Formula  Space group  Theory  Intraband plasma frequency [eV]  rms band velocity at the Fermi level [×10⁵ m/s]  ρ_0λ product [×10⁻¹⁶ Ω m²]  Minimum plasma frequency [eV]  max. plasma freq. [eV]  Resistivity × MFP along the best axis [×10⁻¹⁶ Ω m²]
Na2U2ZrS6  C2/m  r²SCAN  0.66  2.09  274  0.24  0.81  183
Mg-Ru-Rh-In compound Mg₃RuRh₂In₃  P-62m  r²SCAN  4.36  5.88  15.6  3.79  4.62  14.1